Simulation summary

SbVC2, sheet
functional: PBE
lowest optical phonon at the zone centre (negative if imaginary): 101.5 cm⁻¹

NbIn2SbO8 [Cm, monoclinic]
functional: r2SCAN
formation energy: -2.0 eV per atom

InCu2ScO4 [C2/m, monoclinic], +2% [001] uniaxial strain
functional: PBEsol
volume: 13 Å³ per atom

AuP, 2D form
functional: PBEsol
work function: 4.7 eV

AlGa3N4 [P3m1, trigonal], (10-10) plane strained biaxially by +1%, remaining dimensions unchanged
functional: PBEsol
hole mass (harmonic mean over directions): 0.494 m_e
energy relative to the unstrained cell: 3.158 meV/atom
mean in-plane stress, positive in tension: 4.436 GPa

Ge3Si [R3m], +3.6% shear strain between [0001] and [11-20]
functional: PET-OMat-S (machine-learned potential)
energy relative to the unstrained cell: 3.826 meV/atom
shear stress: 1.498 GPa

Ni3CoTi4Si4 [Pm, monoclinic]
functional: r2SCAN+rVV10
density of states within about 0.4 eV of the Fermi level: 0.603 states/eV per atom

ReVS2Se2 [P3m1, trigonal], fixed TaReS2Se2 cell
functional: PBE+D3(BJ)
mean distance to the nearest neighbour: 2.425 Å
mean distance from the V site to its 6 nearest neighbours: 2.436 Å

Cd2SeTe [R-3m]
functional: PBEsol
formation energy: -0.3 eV per atom

Ta3VO10 [Pm], +1% biaxial strain in the (001) plane
functional: SevenNet-0 (machine-learned potential)
energy relative to the unstrained cell: 3.202 meV/atom
mean in-plane stress, positive in tension: 2.562 GPa

CdHgSe2 [R3m]
functional: PBE
energy relative to the P3m1 structure: -3.49 meV/atom

W4S3Se4Te [Cm, monoclinic], -1.6% [010] uniaxial strain
functional: r2SCAN+D3(BJ)
longest distance from Te to its first shell of neighbours: 2.704 Å
mean transverse strain: 0.281 %